First-principles data

At the r²SCAN with HSE06's shift level, non-crystalline (SnO$_{2}$)$_{0.61}$(ZnO)$_{0.39}$ (remark: a learned potential made the glass) shows a refractive index at 633 nm of 2.083.
At the r²SCAN+rVV10 level, non-crystalline Si$_{0.54}$La$_{0.18}$Zr$_{0.15}$Al$_{0.13}$O$_{1.082}$N$_{0.509}$ (remark: a learned potential made the glass) shows a density of 4.011 g/cm³, a Young's modulus of 118 GPa, a mean coordination of the cations of 4.94, a mean bond length of 2.015 Å and a formation energy of -2.61 eV/atom.